Simulation summary

the transition state in the aqueous oxidation of the Si-B bond of Si(OH)3-BH3⁻ (a cluster model of boron-doped silicon) by peracetic acid, 3 further explicit waters, etchant at 1 mol/L, one-step oxidation; at this point: Si-O forms, B-O forms, Si-B breaks and O-O breaks by B3LYP-D4/C-PCM -> Si-B bond distance (bond to the leaving group) 2.038 Å, imaginary frequency magnitude 579 cm^-1, length of the forming Si–O bond 2.357 Å, angle between the forming bond and the leaving-group bond 71 degrees